Calculations on gaseous OsH4 (name: osmium tetrahydride) with ωB97M-V//ωB97X-D3(BJ) yield an Os 5d weight in the excess-electron MO of the relaxed anion of 68 %, a H 1s weight in the excess-electron MO of the relaxed anion of 25 %, an excess-electron orbital weight outside the occupied free-atom shells (relaxed anion) of 7 % and a root-mean-square radius of the excess electron's orbital at the optimized anion geometry of 1.6 Å.
With ωB97M-V//ωB97X-D3(BJ), we obtain for gaseous OsCl3 (name: osmium trichloride) an Os 5d weight in the excess-electron MO of the relaxed anion of 55 %, a Cl 3p weight in the excess-electron MO of the relaxed anion of 41 % and a root-mean-square radius of the excess electron's orbital at the optimized anion geometry of 1.9 Å.
Calculations on gaseous OsO2F2 (name: difluorodioxoosmium) with ωB97M-V//ωB97X-D3(BJ) yield an Os 5d weight in the excess-electron MO of the relaxed anion of 56 %, an O 2p weight in the excess-electron MO of the relaxed anion of 29 %, a F 2p weight in the excess-electron MO of the relaxed anion of 12 % and a root-mean-square radius of the excess electron's orbital at the optimized anion geometry of 1.4 Å.